Computed values

- Al in Fm$\bar{3}$m, cubic, substitutional-interstitial Co-O pair (Co on the Al site), 108 atoms in the defect-free supercell: DFT (r2SCAN) (remark: not checked against measurements; too high if the lone guest has a lower state with a moment; may not be converged with the k-mesh) binding energy of the lowest-energy configuration found (positive = attractive) 0.037 eV
- SiHN(CH$_3$)$_2$ adspecies on the Si termination of TaSi$_2$(10$\bar{1}$2): rev-vdW-DF2 q$_{ads}$ (Bader) -0.57 e, adsorbate-induced work function change, one adsorbate per 1.53 nm² -0.58 eV, maximum harmonic vibrational wavenumber of the adsorbate 3031 cm-1
- C$_2$H$_6$/β-Si$_3$N$_4$(0001) with 6.0 OH and 6.0 NH per nm², non-dissociative adsorption, θ = 0.67 nm⁻²: r2SCAN+rVV10 (remark: the surface is metastable, as it has a lower form) adsorbate net charge from Bader analysis 0.01 e, VL shift upon adsorption -0.10 eV
- regular Hf-O bond near the interface of amorphous HfO2 on monolayer MoS2, 2.1 Å into the amorphous HfO2 from interface 1, total charge 0, reaction: Hf-O + H2 → Hf-H + H-O: HISS (remark: one path at one site in one model; not checked against measurements) ΔE‡ (forward) 0.73 eV, reverse reaction barrier 0.32 eV, ΔE = E$_{final}$ − E$_{initial}$ 0.40 eV
- zinc-blende InAs, I$_\text{As}$, chemical potentials referenced to the elemental phases: rev-vdW-DF2 with HSE06 band edges (remark: not converged with the cell's size; not checked against measurements) formation energy with the Fermi level at midgap 0.09 eV, favored charge state for the Fermi level at the gap center 2 e
- cyclo-[CH$_2$CH$_2$CH$_2$CH$_2$CH$_2$] on Si-terminated Mo$_3$Si(110): detailed balance with unit sticking on rev-vdW-DF2 (remark: this method missed its lab check on binding energies) log10 of the desorption rate constant in s⁻¹ at 200 °C 11.2, log10 of the desorption rate constant in s⁻¹ at 300 °C 12.0, log10 of the desorption rate constant in s⁻¹ at 400 °C 12.5
- CH3CCH adsorbed on Al/Rh-terminated RhAl(110): RPBE//rev-vdW-DF2 (remark: the same calculation in rev-vdW-DF2 missed its lab check) adsorption energy ΔE$_{ads}$ (exothermic negative) -1.45 eV, formation energy referenced to gas-phase CH$_4$ and H$_2$ 3.52 eV
- CH$_3$CCHCCH on Mo(321): rev-vdW-DF2 q$_{ads}$ (Bader) -1.74 e, adsorbate-induced work function change, one adsorbate per 1.11 nm² -0.33 eV, maximum harmonic vibrational wavenumber of the adsorbate 2967 cm-1
- Ta at the Ir(111)/TiN(111) coincidence interface with Ti-terminated TiN, one solute atom per 1.02 nm², with TiN strained 0.8% and 0.8% to fit a 16:13 surface-cell match at 13.9° rotation: DFT (r2SCAN) (remark: not checked against measurements; an idealized interface, with no sites tried inside the TiN) energy change on moving the solute from a substitutional site in bulk Ir to the most stable segregation site 0.20 eV
- Al1 Ge1 Y1 in Cmcm, orthorhombic, r2SCAN cell and atomic positions, with b > c > a: HSE06 + Boltzmann transport with a constant mean free path (remark: the same calculation in r2SCAN missed its lab check; a component's sign depends on the scattering that is assumed; so anisotropic that a polycrystal's value can lie far from the mean) ordinary Hall coefficient for B ∥ a and ω$_{cτ}$ ≪ 1 at 295 K (R$_H$ < 0 for electrons) 0.833 ×10⁻¹⁰ m³/C, ordinary Hall coefficient R$_0$ at 295 K in a weak field parallel to b (negative for electron-like carriers) 0.244 ×10⁻¹⁰ m³/C, ordinary weak-field Hall coefficient at 295 K with the field along the c axis (negative for electron-like carriers) 11.1 ×10⁻¹⁰ m³/C, 295 K ordinary Hall coeff. (low field, avg. over directions, − for electrons, + for holes) 4.07 ×10⁻¹⁰ m³/C
- chlorine-passivated Si(100)-2×1 surface with one chlorine atom on each dimer atom, etch step (*Si)2(*SiCl)SnCl + Cl2(g) → (*Si)(*SiCl)SnCl2 + *SiCl (Cl2 breaking the Sn-Si back bond; Sn in place of the reacting Si atom), in-plane cell area of 1.18 nm²: rev-vdW-DF2//r2SCAN+rVV10 (remark: not checked against measurements) energy of adsorption before reaction (negative = favourable) -0.21 eV, product energy minus the sum of the isolated reactant energies -1.53 eV
- wurtzite GaN, O$_\text{i}$, most favourable atomic arrangement for each defect charge: hybrid DFT (HSE06) (remark: not checked against measurements) change in defect formation energy at -1.5% volumetric strain under hydrostatic deformation, charge state -2, Fermi level at the VBM 202 meV, change in defect formation energy at +1.5% volumetric strain under hydrostatic deformation, charge state -2, Fermi level at the VBM -200 meV, ΔE$_{form}$ (-2% biaxial strain, (001) plane, q = -2, E$_F$ at VBM) 240 meV, ΔE$_{form}$ (+2% biaxial strain, (001) plane, q = -2, E$_F$ at VBM) -548 meV, formation enthalpy change of the defect in charge state -2 with uniaxial loading along [100] to -1% strain, preferred orientation, Fermi energy at the valence-band edge -33 meV, formation enthalpy change of the defect in charge state -2 with uniaxial loading along [100] to +1% strain, preferred orientation, Fermi energy at the valence-band edge -119 meV
- bare Rh(111), Mo atom (in Cl4Mo; bonded to 4 Cl, and to 3 Rh of the surface) of the adsorbed product of the step MoCl5 → MoCl4* + Cl*, coverage 1.01 per nm²: r2SCAN on r2SCAN+rVV10 geometries (remark: the product may have lower forms; may include a change of magnetic state) Bader charge of Mo with the core hole (hole charge included) 1.06 e, Mo local magnetic moment (spin part, with core hole) 1.76 μB, core-hole-induced increase in the adsorbate's Bader electron count (overestimates CT) 1.17
- single Cu atom adsorbed on clean TiN(100): transition-state theory on r2SCAN+rVV10 (remark: this method missed its lab check on barriers; the program warned about an electronic state; only a scale, as the barrier is under 3 kT) hopping rate per path in the easiest direction at 25 °C 3e+11 s⁻¹, hopping rate per path in the easiest direction at 100 °C 4.3e+11 s⁻¹, hopping rate per path in the easiest direction at 250 °C 6.5e+11 s⁻¹, hopping rate per path in the easiest direction at 400 °C 8.1e+11 s⁻¹
- adlayer of atomic Si on Si-terminated PtSi(011) (axes b < a < c), A = 1.58 nm²: rev-vdW-DF2 work function Φ at 0.6 nm⁻² 4.96 eV, mean Bader partial charge summed over each adsorbate, at 0.6 adsorbates per square nanometer 0.37 e, work function Φ at 10.1 nm⁻² 4.59 eV, mean Bader partial charge summed over each adsorbate, at 10.1 adsorbates per square nanometer 0.19 e, work function Φ at 12.7 nm⁻² 4.71 eV, mean Bader partial charge summed over each adsorbate, at 12.7 adsorbates per square nanometer 0.14 e
- gas-phase ion-pair formation e⁻ + HfCl2(NEt2) → HfCl2⁻ + NEt2⁺ (rearranged) + e⁻: B2GP-PLYP-D3(BJ)//ωB97X-D3(BJ) (remark: not checked against measurements) 0 K thermochemical threshold energy 7.92 eV
- O vacancy in the vicinity of the a-InGaZnO$_4$/a-SiO$_2$ interface (model no. 2), d = 2.3 Å from interface 1 into a-InGaZnO$_4$, first shell 1 Ga / 1 In / 1 Zn, E$_F$ = E$_V$ (a-InGaZnO$_4$), μ ref. O$_2$ molecule: hybrid DFT (HSE06) (remark: one site in one model; includes a wider rearrangement of the stack; not checked against measurements) formation energy of the 0 charge state 4.01 eV
- Ni(CH3CH(CH2)CH3)Cl adsorbed on Al/Ni-terminated NiAl(110): optB88-vdW//rev-vdW-DF2 (remark: the same calculation in rev-vdW-DF2 missed its lab check) formation energy (reference phases: Ni(s), CH$_4$(g), HCl(g), H$_2$(g)) 1.46 eV
- short-circuited Mo(110)/Hf$_{0.5}$Zr$_{0.5}$O$_2$(001)/Mo(110) capacitor with a polar Pca2_1 film, 8 cation planes thick, ordered alloy, bcc Mo strained to fit the film, abrupt single-domain model, polarization counted from cubic fluorite, polarized from bottom to top, with one O vacancy between cation planes 6 and 7 from the bottom, on a site that is fourfold in the bulk, one per 79 Å², neutral cell, planes counted from the interface that the polarization points away from: r2SCAN+rVV10 (remark: not checked against measurements) mean net Bader charge on the cations of cation layer 1 2.44 e, mean net Bader charge on the cations of cation layer 2 2.67 e, mean net Bader charge on the cations of cation layer 3 2.67 e, mean net Bader charge on the cations of cation layer 4 2.67 e, mean net Bader charge on the cations of cation layer 5 2.67 e, mean net Bader charge on the cations of cation layer 6 2.59 e
- gas-phase dissociative ionization e⁻ + SeH(SMe) → Se(SMe) + H⁺ + 2 e⁻: B2GP-PLYP-D3(BJ)//ωB97X-D3(BJ) (remark: not checked against measurements) 0 K thermochemical threshold energy 16.24 eV
- bare, unpassivated ($\bar{1}$11) surface of the monoclinic polymorph of ZrO$_2$, B atom (in B2H6; bonded to 4 H, and to Zr of the surface) of reacted B2H6 (rearranged), adsorbate coverage of 0.75 per nm²: PBEsol ΔSCF on r2SCAN+rVV10 geometries (remark: its lab check passed, but had no case like this; other products may be lower) B 1s binding energy (referenced to the vacuum level of the adsorbate-free surface, calibrated to one measured line) 193.61 eV
- Ge-H bond scission by HF in Ge(GeH$_3$)$_3$-H (a Ge model cluster) in water, 3 extra explicit H2O, [etchant] = 1 M, direct route, no adduct: ωB97M-V/SMD//B3LYP-D4 (remark: this method missed its lab check) electronic energy of the reactant complex relative to the isolated reactants -24.6 kJ mol⁻¹, electronic energy of the transition state relative to the separated reactants (Ge-F forms, Ge-H breaks and H transfer) 108.1 kJ/mol, electronic energy of the post-reactive complex measured from the reactants at infinite separation -8.7 kJ mol⁻¹
- thiophene adsorbed on bare monoclinic WO3(001), coverage 0.92 per nm², intact: HSE06-D3//r2SCAN+rVV10 (remark: not checked against measurements) adsorbate binding energy E$_b$ (more negative = stronger binding) -0.88 eV
- bare C54-TiSi2(001) versus amorphous SiO2 with 4.1 OH per nm², initial uptake of HfCl4 after the inhibitor butanal (100 Pa; a layer with a one-molecule gap in each cell wherever it stays), precursor at 10 Pa: transition-state theory on r2SCAN+rVV10 (no better than guessing on published processes) (remark: this method missed its lab check on sticking probabilities; first steps on ideal surfaces, not a film's selectivity; one patch of a glass that a learned potential made; the slab has a lower form; this approach missed its lab check on selectivity; uptake on TiSi2(001) is rough) lg of the uptake rate on TiSi$_2$(001) relative to that on SiO$_2$, at 150 °C 0.0, lg of the uptake rate on TiSi$_2$(001) relative to that on SiO$_2$, at 250 °C 0.0